| Crystal | Method | Remark | ΔH‡(298 K) relative to separated reactants on the singlet surface [kJ mol⁻¹] |
|---|---|---|---|
| gas-phase silylation reaction SiH₂Cl₂ + SiH₄ → SiH₃SiHCl₂ + H₂ | PW6B95-D3(BJ)//ωB97X-D3(BJ) | not checked against measurements | 262.5 |